DFT results

Q: What does r2SCAN meta-GGA give for monoclinic CsSc5S8 [C2/m]?
A: The mean distance from the Sc site to its first shell of neighbours is 2.581 Å.

Q: What does HSE06 hybrid DFT give for monoclinic CaSc2SiO6 [Cc]?
A: The mean distance from the Sc site to its first shell of neighbours is 2.066 Å.

Task: estimate the r2SCAN meta-GGA result for monoclinic InSc3O6 [Cm].
Answer: mean distance from the Sc site to its first shell of neighbours 2.107 Å

Q: What does r2SCAN meta-GGA give for Sc4Co2Sn5 [C2/m]?
A: The mean distance from the Sc site to its first shell of neighbours is 3.275 Å.

Q: What does DFT (PBEsol) give for monoclinic Sc3SbO3 [C2/m]?
A: The mean distance from the Sc site to its first shell of neighbours is 2.081 Å.

Q: What does r2SCAN meta-GGA give for monoclinic Sc3AsOS2 [C2/m]?
A: The mean distance from the Sc site to its first shell of neighbours is 2.536 Å.

Q: What does DFT (PBEsol) give for monoclinic Sc4AlSiNO8 [P2_1/c]?
A: The mean distance from the Sc site to its first shell of neighbours is 2.178 Å.